Simulation summary

Task: estimate the PBEsol result for InBPSb (space group Pmm2).
Answer: density of states within about 0.2 eV of the Fermi energy 0.445 states/eV per atom and mean Fermi speed 6.730 10⁵ m/s

Q: What does AM05 give for TiHf$_2$SiO$_8$ (space group I$\bar{4}$m2) ([110] axis strained uniaxially by -2.4%)?
A: The V/N is 11.3 Å3/atom.

Task: estimate the PBEsol result for orthorhombic Mo3ReSe8 (space group Pmm2) (at the lattice parameters of Mo3ReS8).
Answer: density of states within about 0.4 eV of the Fermi energy 0.231 states/eV per atom

Task: estimate the PBE result for Heusler TiFe2Sn (space group Fm-3m) (-1% biaxial strain in the (001) plane) (remark: doubtful).
Answer: density of states within about 0.2 eV of the Fermi energy 0.131 states/eV per atom

Q: What does PBE give for NbWCN (space group P4/mmm) (keeping the TiNbCN lattice)?
A: The density of states within about 0.2 eV of the Fermi energy is 0.534 states/eV per atom.

Q: What does r2SCAN give for cesium thallium trichloride (space group Fm$\bar{3}$m) ([111] axis strained uniaxially by +1%)?
A: The directionally averaged hole effective mass (harmonic mean) is 0.615 m0, the E(ε) − E(0) is 0.094 meV/atom and the uniaxial stress σ (positive in tension) is 0.082 GPa.

Task: estimate the PBE+D3(BJ) result for Ga$_6$Se$_5$S (space group Cm).
Answer: E$_f$ -0.59 eV atom⁻¹

Q: What does PBEsol give for CuCo (space group P$\bar{6}$m2) (-1.6% equibiaxial strain in (11$\bar{2}$0))?
A: The V/N is 10.7 Å3/atom.